- amorphous InGaZnO4 of low density (5.24 g/cm³), Ga atom (neighbours O at 1.82, 1.83, 1.88 and 1.89 Å; nearest metal Zn at 3.16 Å; 4.67 Å from the defect) at an O vacancy (charge +1; the missing O was bonded to 1 Ga and 2 Zn; nearest metals Ga at 1.8 Å, Zn at 2.0 Å, Zn at 2.2 Å, Zn at 3.0 Å and Ga at 3.6 Å): HSE06 on r2SCAN geometries (remark: a learned potential made the glass; this form is never the stable one in HSE06) s-projected atomic spin population (PAW sphere) 0.004 electrons, p component of the local spin magnetization in the PAW sphere 0.005 electrons, l = 2 spin population in the atom's PAW augmentation sphere 0.001 electrons